First-principles data

MgLa2Y (space group I-4m2) by PET-MAD-S 1.6 (machine-learned potential) → formation energy -0.01 eV per atom
In5P4Sb (space group Cm), +1% uniaxial strain along [100] by r2SCAN → lowest optical phonon at the zone centre (negative if imaginary) 44.26 cm⁻¹